## ZnRhSr2N in P4/mmm, No. 123
WC results
frequency of the lowest Γ-point optical mode (negative values denote imaginary frequencies): 49.82 cm^-1

## CoWAs2 in P63/mmc
SOGGA11 results
frequency of the lowest Γ-point optical mode (negative values denote imaginary frequencies): 84.85 cm^-1

## MgCuRbS2 in Cmme, No. 67
PET-OMAD-S (machine-learned potential) results
frequency of the lowest Γ-point optical mode (negative values denote imaginary frequencies): -37.00 cm^-1

## RbKCdTe in F-43m
PET-MAD-S 1.6 (machine-learned potential) results
frequency of the lowest Γ-point optical mode (negative values denote imaginary frequencies): 40.76 cm^-1

## C22H14N2 in P21/c, No. 14, at p = 4.5 GPa
rVV10 results
frequency of the lowest Γ-point optical mode (negative values denote imaginary frequencies): 56.56 cm^-1

## Al2GaMn in I4/mmm, No. 139
MACE-MPA-0 (machine-learned potential) results
frequency of the lowest Γ-point optical mode (negative values denote imaginary frequencies): 150.1 cm^-1

## RhHfP in Pnma, No. 62
PBEsol results
frequency of the lowest Γ-point optical mode (negative values denote imaginary frequencies): 96.84 cm^-1

## Sn5Al2Ti4Ge in Cm, No. 8
PET-OMat-S (machine-learned potential) results
frequency of the lowest Γ-point optical mode (negative values denote imaginary frequencies): 64.64 cm^-1

## PuGe2 in P6/mmm
r2SCAN results
remark: not the ground state; doubtful: the cell isn't fully relaxed
frequency of the lowest Γ-point optical mode (negative values denote imaginary frequencies): 40.64 cm^-1

## Pd9Fe7 in I4/mmm, No. 139
PBEsol results
remark: not the ground state
frequency of the lowest Γ-point optical mode (negative values denote imaginary frequencies): 85.50 cm^-1

## Hg2Cd2SeTe3 in Fmm2, No. 42
PET-OMAD-S (machine-learned potential) results
frequency of the lowest Γ-point optical mode (negative values denote imaginary frequencies): 18.95 cm^-1

## Ru6Co in R-3m, No. 166
MACE-MPA-0 (machine-learned potential) results
frequency of the lowest Γ-point optical mode (negative values denote imaginary frequencies): 66.93 cm^-1

## Ru5Mn in Amm2, No. 38
PET-OMat-S (machine-learned potential) results
frequency of the lowest Γ-point optical mode (negative values denote imaginary frequencies): 125.5 cm^-1

## Hg6SSeTe4 in P3m1, No. 156
Stillinger-Weber (force field) results
frequency of the lowest Γ-point optical mode (negative values denote imaginary frequencies): 19.26 cm^-1

## Ga2PdAu2La in P-3m1, No. 164
PET-OMat-S (machine-learned potential) results
frequency of the lowest Γ-point optical mode (negative values denote imaginary frequencies): 51.69 cm^-1

## CoPtMo in Cmmm, No. 65
PBEsol results
frequency of the lowest Γ-point optical mode (negative values denote imaginary frequencies): 106.7 cm^-1